With a study of an altermagnet's splitting in HSE06 (with r2SCAN+U's k-mesh correction), we obtain for MoSbO4 (space group I41md) a HSE06 mean altermagnetic band splitting of 0.073 eV.
Calculations on Co2La2O5 (space group Ima2) with a test of r2SCAN's magnetic order (no splitting calculated) yield a HSE06 mean altermagnetic band splitting of 0.000 eV.
Calculations on MnCoMgF6 (space group P42nm) with a study of an altermagnet's splitting in HSE06 (with r2SCAN+U's k-mesh correction) yield a HSE06 mean altermagnetic band splitting of 0.043 eV.
With a test of r2SCAN+rVV10's magnetic order (no splitting calculated), we obtain for Mn2BaSb2 (space group I4/mmm) a HSE06 mean altermagnetic band splitting of 0.000 eV.